crystal & symmetry & case & method & remark & result \\
\hline
rhombohedral calcium niobium oxide CaNbO₃ & #161 & Ag(Ca), 1 in 6 & r2SCAN+rVV10 & - & density of states within about 0.4 eV of the Fermi level 0.294 states/eV per atom \\
rhombohedral GaGeSe & #166 & Geᵢ×, 24-atom cell, from the pure elements & vdW-DF3-opt1 & doubtful: it includes the strain energy of another functional's geometry & formation energy 2.33 eV \\
monoclinic tantalum tungsten molybdenum nitride Ta₂WMoN₄ & #10 & V(Mo)×, 32-atom cell, from the pure elements & GGA-PBEsol & - & formation energy 0.86 eV \\
tetragonal InAl₂BN₄ & #111 & Sc(In), 1 in 8 & HSE06 hybrid DFT & - & calculated widest gap near the Fermi level 3.447 eV; calculated gap between filled and empty levels 3.447 eV \\